First-principles data

monoclinic HfO2 (P21/c), C on O's site next to Zr on Hf's site, charge -1, spin 1/2, on the O site with 4 Hf at a mean 2.20 Å, about C1 symmetry, nucleus: Hf with 6 O at 2.04 to 2.27 Å and 1 C at 2.27 Å, 2.27 Å from the atom with the most spin; PBEsol on HSE06 geometries (remark: this charge is never the stable one; the isotropic part lacks core polarization); isotropic ¹⁷⁷Hf hyperfine coupling a: 96.9 MHz; axial ¹⁷⁷Hf hyperfine coupling b (A∥ = a + 2b): 15.9 MHz